First-principles data

| Crystal | Symmetry | Case | Functional | Result |
|---|---|---|---|---|
| orthorhombic CrCo2 | Cmcm | - | optB86b-vdW+SOC | DOS within ~0.2 eV of E_F 1.138 states/eV per atom |
| orthorhombic La2NiS | Cmcm | (001) surface, 6.2 Å film | HISS | workfunction 2.78 eV |